Computed values

## amorphous Si3N4 with 4.3 NH2/nm² and 4.3 NH/nm² vs amorphous SiO2 with 4.1 OH/nm², initial uptake of Mo(CO)6 with no inhibitor, precursor partial pressure 10 Pa
transition-state theory on ωB97M-V//r²SCAN+rVV10 (no better than guessing on published processes) results
remark: r2SCAN+rVV10 missed its lab check on sticking probabilities; first steps on ideal surfaces, not a film's selectivity; one patch of a glass that a learned potential made; the slab has a lower form; this approach missed its lab check on selectivity
log10 of the uptake rate ratio of Si3N4 to SiO2 at 150 °C: -4.1
log10 of the uptake rate ratio of Si3N4 to SiO2 at 250 °C: -3.3
log10 of the uptake rate ratio of Si3N4 to SiO2 at 350 °C: -2.7